Simulation summary

Within r2SCAN+rVV10//rev-vdW-DF2, SiH₃CH₃* → SiH₂CH₃* + H* on Ru(0001) (remark: the same calculation in rev-vdW-DF2 missed its lab check; it probably has a faster way to split; no saddle was found on the path; a reactant or product has no intact minimum) is found to have an E_max(proposed path) − E(gas-phase reactant) of -2.84 eV.

the dissociation of adsorbed SiClI₃ into adsorbed SiClI₂ and I on Si/Ti-terminated C54 TiSi₂(131) (a < b < c setting) was studied in r2SCAN+rVV10//rev-vdW-DF2 (remark: the same calculation in rev-vdW-DF2 missed its lab check; it probably has a faster way to split; no saddle, as the path falls straight to the products; a reactant or product has no intact minimum), where its E_max(proposed path) − E(gas-phase reactant) equals -2.73 eV.

the elementary step MoOCl₄* → MoOCl₃* + Cl* on NH-covered Mo(110) with 5.3 preadsorbed NH per nm² (slab cell with a surface area of 1.12 nm²) was studied in r2SCAN+rVV10//rev-vdW-DF2 (remark: the same calculation in rev-vdW-DF2 missed its lab check on clean surfaces' barriers; the layer rearranges into a higher form than its reference, and a lower one may exist; no saddle, as the path falls straight to the products; the top lies below the separated reactants or products), where its E_max(proposed path) − E(gas-phase reactant) equals -6.39 eV.

Within RPBE//rev-vdW-DF2, the reaction Zn(C2H5)Cl* → Zn(C2H5)* + Cl* on Co(0001) (remark: no saddle, as the path falls straight to the products; a reactant or product has no intact minimum) is found to have an E_max(proposed path) − E(gas-phase reactant) of -0.45 eV.

the elementary step SiH₃N(C(CH₃)(NCH₃))(CH₃)* → SiH₂N(C(CH₃)(NCH₃))(CH₃)* + H* on the (111) surface of iridium was studied in rev-vdW-DF2 (remark: this method missed its lab check; it probably has a faster way to split; no saddle, as the path falls straight to the products; a reactant or product has no intact minimum; further bonds break past the saddle), where its E_max(proposed path) − E(gas-phase reactant) equals -3.49 eV.

the reaction O3* → O2* + O* on Ni(111) was studied in rev-vdW-DF2 (remark: this method missed its lab check; it probably has a faster way to split; no saddle, as the path falls straight to the products), where its E_max(proposed path) − E(gas-phase reactant) equals -2.48 eV.

acac ligand detachment from Rh(acac)3* to give Rh(acac)2* + acac* on Rh(111) with H preadsorbed at 7.6 × 10¹⁴ atoms/cm² (1.57 nm² cell, acac: acetylacetonate) was studied in r2SCAN+rVV10//rev-vdW-DF2 (remark: the same calculation in rev-vdW-DF2 missed its lab check on clean surfaces' barriers; the energy of spin polarization is rev-vdW-DF2's; any barrier to entering the layer is left out; no saddle, and the path may rise further; the slab's lower magnetic state isn't used), where its E_max(proposed path) − E(gas-phase reactant) equals -1.60 eV.

the reaction Ni(CO)4* → Ni(CO)3* + CO* on Al/Ni-terminated NiAl(110) precovered with 2.1 C2H5 per nm² (slab cell with a surface area of 0.94 nm²) was studied in optB88-vdW//rev-vdW-DF2 (remark: the same calculation in rev-vdW-DF2 missed its lab check on clean surfaces' barriers; no saddle was found on the path), where its E_max(proposed path) − E(gas-phase reactant) equals -1.46 eV.